{"formula": "ordered CuIn0.5Ga0.5Se1.5S0.5", "sg": "No. 1", "xc": "rSCAN", "remark": "doubtful: it includes the strain energy of another functional's geometry", "energy of formation [eV/atom]": -0.6}
{"formula": "InGaSTe2", "sg": "No. 9", "case": "biaxially strained by -1.5% in the (001) plane", "xc": "evGW@r2SCAN", "calculated band gap [eV]": 2.5}